Calculated properties

reaction Rh(EtCp)(cod)* → Rh(cod)* + (EtCp)* on Rh(111) precovered with 5.7 NH per nm², 1.57 nm² cell, cod: 1,5-cyclooctadiene by harmonic transition-state theory on RPBE//rev-vdW-DF2 (remark: the saddle is mainly another motion than the bond's breaking; may be too fast, as any rise to the separated fragments isn't counted; the reactant is unbound in this method, so this means little) -> log₁₀ of the forward rate constant kf (s⁻¹) at 200 °C -7.8, log₁₀ of the forward rate constant kf (s⁻¹) at 300 °C -4.2, log₁₀ of the forward rate constant kf (s⁻¹) at 400 °C -1.6
reaction Ir(acac)(CO)2* + O* → Ir(acac)(CO)* + CO2* on Ir(100), acac: acetylacetonate by harmonic transition-state theory on rev-vdW-DF2 (remark: this method missed its lab check on barriers; only an estimate, as no saddle converged) -> log10 of the forward rate constant in site⁻¹ s⁻¹ at 200 °C and unit coverages -0.1, log10 of the forward rate constant in site⁻¹ s⁻¹ at 300 °C and unit coverages 2.1, log10 of the forward rate constant in site⁻¹ s⁻¹ at 400 °C and unit coverages 3.6, log₁₀(k_−1/s⁻¹), reverse step, per site with θ = 1 for each reacting adsorbate, T = 300 °C 4.6
the reaction MoO2Cl2* → MoO2Cl* + Cl* on Mo(321) precovered with 7.2 Cl per nm², 1.11 nm² cell by harmonic transition-state theory on RPBE//rev-vdW-DF2 (remark: the layer rearranges into a higher form than its reference, and a lower one may exist; the saddle is mainly another motion than the bond's breaking; may be too fast, as any rise to the separated fragments isn't counted) -> log₁₀ of the forward rate constant kf (s⁻¹) at 200 °C 8.5, log₁₀ of the forward rate constant kf (s⁻¹) at 300 °C 9.3, log₁₀ of the forward rate constant kf (s⁻¹) at 400 °C 9.8, common logarithm of the reaction probability per surface collision from the gas phase at 300 °C, layer blocking not included -6.9
the reaction HCOOH* → CHOH* + O* on Ru(10-15) precovered with 8.9 O per nm², 1.35 nm² cell by harmonic transition-state theory on optB88-vdW//rev-vdW-DF2 (remark: the same calculation in rev-vdW-DF2 missed its lab check on clean surfaces' barriers; the barrier may be too high, as the path starts above the reactants' lowest state; the layer rearranges into a higher form than its reference, and a lower one may exist; the search may have missed a lower arrangement of the layer) -> log₁₀ of the forward rate constant kf (s⁻¹) at 200 °C -3.4, log₁₀ of the forward rate constant kf (s⁻¹) at 300 °C -0.7, log₁₀ of the forward rate constant kf (s⁻¹) at 400 °C 1.2, common logarithm of the reaction probability per surface collision from the gas phase at 300 °C, layer blocking not included -9.0